Computed values

In3PdSc4, (110)-oriented film, with a thickness of about 9 Å, orientation given in the ordered crystal's own axes | HSE12s | calculated E_gap 0.00 eV
MoWNb2(110) surface (P4/mmm), film thickness 9.0 Å | DFT-HSE06 | calculated E_gap 0.00 eV
NiZr4Ge(100) surface (I422), film thickness 9.7 Å | HSEsol | calculated E_gap 0.00 eV
Al3Ag(100) surface (P4/nmm), film thickness 5.7 Å | HISS | calculated E_gap 0.00 eV
Y3Ni2CuAl3 (P-62m), (10-10) surface, 18.1 Å film | DFT-HSE06 | calculated E_gap 0.00 eV
GaSBr (Pmn21), two-dimensional (2D) nanosheet, 3 monolayers | HSE06+D3 | calculated E_gap 3.46 eV
MgPb2GeSe3S (Pmm2) | DFT-HSE06 | calculated E_gap 0.80 eV
Ba2C2Cl (C2/c) | DFT-HSE06 | calculated E_gap 0.00 eV
NbMoN (P3m1) | DFT-r2SCAN | calculated E_gap 0.00 eV
CoCrP2 (P21/m), (001) surface, 11.6 Å film | HSE03 | calculated E_gap 0.00 eV
Sn2Pb2TeSe3 (Cm) | PBE0 | calculated E_gap 1.65 eV
Co6Ge2Si (P-62m) | optB88-vdW | calculated E_gap 0.00 eV